- wolframite-type magnesium molybdate (P2/c, monoclinic), cobalt at the magnesium position: r2SCAN with HSE06 band edges (remark: further charges may be stable) charge-state transition level (+2/+3) referenced to the VBM 0.67 eV, charge-state transition level (+2/+3) under the CBM 3.27 eV, charge-state transition level (+1/+2) referenced to the VBM 0.98 eV, charge-state transition level (+1/+2) under the CBM 2.97 eV, charge-state transition level (0/+1) referenced to the VBM 1.88 eV, charge-state transition level (0/+1) under the CBM 2.07 eV
- Al11O15N (P1, triclinic), missing aluminum atom, Wyck. 1a, frac. coords. 0.27 0.75 0.74: r2SCAN with HSE06 band edges charge-state transition level (0/+1) referenced to the VBM 0.22 eV, charge-state transition level (0/+1) under the CBM 5.73 eV, charge-state transition level (-3/-2) referenced to the VBM 4.18 eV, charge-state transition level (-3/-2) under the CBM 1.77 eV
- ThCuTlSe3 (Cmcm, orthorhombic), chromium at the copper position: r2SCAN+rVV10 with HSE06 band edges charge-state transition level (+1/+2) referenced to the VBM 0.15 eV, charge-state transition level (+1/+2) under the CBM 2.11 eV, charge-state transition level (0/+1) referenced to the VBM 0.72 eV, charge-state transition level (0/+1) under the CBM 1.54 eV, charge-state transition level (-1/0) referenced to the VBM 2.19 eV, charge-state transition level (-1/0) under the CBM 0.07 eV
- MoSrN3 (P1, triclinic), missing strontium atom, Wyck. 1a, frac. coords. 0.06 0.54 0.47: HSE06 (remark: further charges may be stable) charge-state transition level (-1/0) referenced to the VBM 0.60 eV, charge-state transition level (-1/0) under the CBM 0.82 eV, charge-state transition level (-2/-1) referenced to the VBM 1.16 eV, charge-state transition level (-2/-1) under the CBM 0.26 eV
- CaSrF4 (R-3m, rhombohedral), missing strontium atom: r2SCAN with HSE06 band edges (remark: further charges may be stable) charge-state transition level (0/+1) referenced to the VBM 1.09 eV, charge-state transition level (0/+1) under the CBM 7.95 eV, charge-state transition level (-1/0) referenced to the VBM 1.57 eV, charge-state transition level (-1/0) under the CBM 7.47 eV, charge-state transition level (-2/-1) referenced to the VBM 1.85 eV, charge-state transition level (-2/-1) under the CBM 7.19 eV
- B-niobia, missing oxygen atom, at (0.11, 0.45, 0.97), Wyckoff 8f: DD-RSH-CAM (remark: further charges may be stable) charge-state transition level (+1/+2) referenced to the VBM 3.91 eV, charge-state transition level (+1/+2) under the CBM 0.99 eV
- Y2ZnSe4 (Fd-3m), Zn on Se's site: r2SCAN+rVV10 with HSE06 band edges charge-state transition level (+1/+2) referenced to the VBM 1.00 eV, charge-state transition level (+1/+2) under the CBM 0.06 eV, charge-state transition level (0/+1) referenced to the VBM 1.04 eV, charge-state transition level (0/+1) under the CBM 0.01 eV
- A-lanthanum(III) oxide, carbon at the oxygen position: PBE0 (remark: the host may rearrange around C_O(+6); C_O(+6) may not be converged; the host may rearrange around C_O(+4)) charge-state transition level (+4/+6) referenced to the VBM 2.70 eV
- BeCd4S5 (I-4, tetragonal), lithium at the beryllium position: r2SCAN with HSE06 band edges charge-state transition level (-1/+1) referenced to the VBM 0.36 eV, charge-state transition level (-1/+1) under the CBM 2.24 eV
- 2H-aluminium nitride, scandium–yttrium complex (Sc_{Al}–Y_{Al}): r2SCAN charge-state transition level (0/+1) referenced to the VBM -0.26 eV, charge-state transition level (-1/0) referenced to the VBM 4.79 eV
- corundum (aluminium oxide), carbon–copper complex (C_{O}–Cu_{i}): PBE0 (remark: C_O–Cu_i(+8) may not be converged; C_O–Cu_i(+7) may not be converged; the host may rearrange around C_O–Cu_i(+7); a level of C_O–Cu_i may be missing) charge-state transition level (+7/+8) referenced to the VBM 0.59 eV
- α-magnesium silver antimonide, chromium at the magnesium position: HSE06 charge-state transition level (-1/0) referenced to the VBM 0.28 eV, charge-state transition level (-1/0) under the CBM 0.02 eV
- BaWO4 (P21/c), F on O's site, site 4e at 0.14 0.75 0.71: HSE06 charge-state transition level (0/+1) referenced to the VBM 3.72 eV, charge-state transition level (0/+1) under the CBM 1.42 eV
- BaMg2Bi2 (P-3m1), Ba vacancy: r2SCAN+rVV10 with HSE06 band edges charge-state transition level (-1/0) referenced to the VBM 0.02 eV, charge-state transition level (-1/0) under the CBM 1.10 eV, charge-state transition level (-2/-1) referenced to the VBM 0.07 eV, charge-state transition level (-2/-1) under the CBM 1.05 eV
- beta-gallia (C2/m, monoclinic), magnesium interstitial: r2SCAN with HSE06 band edges (remark: further charges may be stable) charge-state transition level (+1/+2) referenced to the VBM 4.06 eV, charge-state transition level (+1/+2) under the CBM 0.12 eV, charge-state transition level (0/+1) under the CBM 0.03 eV
- orthorhombic Ba2SiO4 (Pnma), interstitial H: HSE06 charge-state transition level (-1/+1) referenced to the VBM 4.33 eV, charge-state transition level (-1/+1) under the CBM 2.10 eV